a-SiOₓ (x = 1.75, Si₄₀O₇₀ model), reaction Si-O + HBr → Si-Br + H-O of one molecule with one Si-O bond, at the activated complex for one 1.64 Å bond taken because it yields a low product, the attacked Si being bonded to 4 O and the leaving O to 2 Si at an angle of 128° to that bond by r2SCAN+rVV10 (remark: the glass is a bond-switching model; other bonds change too; a higher saddle may lie on the way) => Bader charge of the attacked Si 3.15 e, Bader charge of the leaving O -1.55 e, Bader charge of the molecule's Br -0.68 e, Bader charge of the transferred H 0.61 e
SiO₂ (amorphous, Si:OH = 6:1, model formula Si₃₆O₇₅H₆), reaction Si-O + HBr → Si-Br + H-O of one molecule with one Si-O bond, one 1.59 Å bond taken as typical, in a 172° Si–O–Si linkage with 4 O on the attacked Si and 2 Si on the leaving-group O, on reaching the transition state by r2SCAN+rVV10 (remark: the glass is a bond-switching model; the attacked bond doesn't fully break) => Bader charge of the attacked Si 3.19 e, Bader charge of the leaving O -1.55 e, Bader charge of the molecule's Br -0.66 e, Bader charge of the transferred H 0.70 e
P-doped silica glass (PSG, atomic P/Si = 1/8, Si₃₂P₄O₇₄ supercell), reaction Si-O + H2S → Si-SH + H-O of one molecule with one Si-O bond, one typical site, d(Si–O) = 1.61 Å, ∠Si–O–Si = 158°, attacked Si coordination 4 O, leaving O coordination 2 Si, molecule not yet present by r2SCAN+rVV10 (remark: the glass is a bond-switching model) => Bader charge of the attacked Si 3.27 e, Bader charge of the leaving O -1.64 e
low-density amorphous SiO₂ network, reaction Si-O + NH3 → Si-NH2 + H-O of one molecule with one Si-O bond, at one 1.63 Å bond picked for a low transition state and for a low product, with the attacked Si bonded to 4 O, and the leaving O to 2 Si at an angle of 160° to the bond, before the molecule comes by r2SCAN+rVV10 (remark: the glass is a bond-switching model) => Bader charge of the attacked Si 3.26 e, Bader charge of the leaving O -1.64 e
amorphous SiOCN with 11% H (modelled as Si40O40N18C10H14), reaction Si-N + CH3OH → Si-OCH3 + H-N of one molecule with one Si-N bond, at one 1.72 Å bond picked for a low transition state, with the attacked Si bonded to 1 O and 3 N, and the leaving N to 1 H and 2 Si at angles of 116° and 116° to the bond, in the product by r2SCAN+rVV10 (remark: the glass is a bond-switching model; the attacked bond doesn't fully break) => Bader charge of the attacked Si 3.16 e, Bader charge of the leaving N -1.71 e, Bader charge of the molecule's O -1.38 e, Bader charge of the transferred H 0.48 e
methyl-terminated OSG (SiCOH) with Me/Si = 1.0 (Si₂₂C₂₂O₃₃H₆₆ cell), reaction Si-CH3 + CH3OH → Si-OCH3 + CH4 of one molecule with one Si-CH3 bond, transition-state structure for one Si–C bond (initially 1.85 Å) chosen for its low-lying TS, where the attacked Si has 2 O and 2 C neighbors and the leaving C has 3 H and 1 Si, at 111°, 111° and 112° to the bond by r2SCAN+rVV10 (remark: the glass is a bond-switching model) => Bader charge of the attacked Si 3.06 e, Bader charge of the leaving C -0.55 e, Bader charge of the molecule's O -1.32 e, Bader charge of the transferred H 0.58 e
silicon-rich a-SiN:H ([H] = 13 at.%, cell composition Si₅₂N₅₆H₁₆), reaction Si-H + H2 → Si-H + H2 of one molecule with one Si-H bond, at one 1.46 Å bond picked as typical, with the attacked Si bonded to 1 H, 2 N and 1 Si, and the leaving H to 1 Si, at the transition state by r2SCAN+rVV10 (remark: the glass is a bond-switching model; other bonds change too) => Bader charge of the attacked Si 2.49 e, Bader charge of the leaving H -0.26 e, Bader charge of the molecule's attacking H -0.56 e, Bader charge of the transferred H 0.05 e
amorphous Si₄O₅N₂ network, reaction Si-O + HCl → Si-Cl + H-O of one molecule with one Si-O bond, product state for one representative 1.64 Å bond, attacked Si coordinated to 3 O and 1 N, leaving O coordinated to 2 Si at 117° to that bond by r2SCAN+rVV10 (remark: a learned potential made the glass) => Bader charge of the attacked Si 3.15 e, Bader charge of the leaving O -1.50 e, Bader charge of the molecule's Cl -0.76 e, Bader charge of the transferred H 0.67 e
amorphous Y2Si2O7, reaction Si-O + HF → Si-F + H-O of one molecule with one Si-O bond, at one 1.65 Å bond picked for a low product, with the attacked Si bonded to 4 O, and the leaving O to 1 Si and 2 Y at angles of 92° and 122° to the bond, in the product by r2SCAN+rVV10 (remark: a learned potential made the glass; other bonds change too; the molecule falls apart with no barrier) => Bader charge of the attacked Si 3.22 e, Bader charge of the leaving O -1.37 e, Bader charge of the molecule's F -0.88 e, Bader charge of the transferred H 0.63 e
amorphous CaMgSi₂O₆ network, reaction Si-O + HF → Si-F + H-O of one molecule with one Si-O bond, at one 1.62 Å bond picked for a low transition state, with the attacked Si bonded to 4 O, and the leaving O to 1 Si and 2 Mg at angles of 110° and 120° to the bond, with the molecule beside it, before it reacts by r2SCAN+rVV10 (remark: a learned potential made the glass; other bonds change too) => Bader charge of the attacked Si 3.23 e, Bader charge of the leaving O -1.62 e, Bader charge of the molecule's F -0.82 e, Bader charge of the transferred H 0.76 e
a-SiCN:H (21 at.% H, Si₄₆N₃₂C₂₆H₂₈), reaction Si-C + H2 → Si-H + H-C of one molecule with one Si-C bond, transition-state structure for one Si–C bond (initially 2.09 Å) chosen for its low-lying TS, where the attacked Si has 2 N and 2 C neighbors and the leaving C has 1 H and 3 Si, at 101°, 111° and 129° to the bond by r2SCAN+rVV10 (remark: the glass is a bond-switching model; other bonds change too) => Bader charge of the attacked Si 2.89 e, Bader charge of the leaving C -1.71 e, Bader charge of the molecule's attacking H -0.31 e, Bader charge of the transferred H 0.04 e
amorphous Si₄₀C₄₄H₆₀ (SiC:H, [H] = 42 at.%), reaction Si-C + HBr → Si-Br + H-C of one molecule with one Si-C bond, silicon–carbon bond of 1.88 Å taken as representative, attacked silicon with 4 C neighbours, leaving carbon bonded to 2 H and 2 Si at 107°, 108° and 111° to the bond, in the product by r2SCAN+rVV10 (remark: the glass is a bond-switching model) => Bader charge of the attacked Si 2.67 e, Bader charge of the leaving C -0.69 e, Bader charge of the molecule's Br -0.68 e, Bader charge of the transferred H 0.00 e